compound & symmetry & case & theory & remark & result \\
\hline
Mg2HgS3 & Fdd2 & - & r2SCAN meta-GGA & signs depend on the cell's orientation & ions' part of the Pockels coefficient (r13) -3.44 pm/V; ions' part of the Pockels coefficient (r23) 2.71 pm/V; ions' part of the Pockels coefficient (r51) -1.84 pm/V; ions' part of the Pockels coefficient (r42) 1.74 pm/V; ions' part of the Pockels coefficient (r33) -0.04 pm/V \\
CoCu$_2$O$_5$Si & C2/m, monoclinic & T = 300 K & r²SCAN+U & - & lattice thermal conductivity 3.8 W/(m K); isotopically pure lattice thermal conductivity 3.8 W/(m K); lattice thermal conductivity in 100 nm grains 2.5 W/(m K); lattice thermal diffusivity 1.4 mm²/s; isochoric heat capacity 2.65 MJ/(m³ K); heat capacity weighted anharmonic linewidth percent of frequency 4.0 \\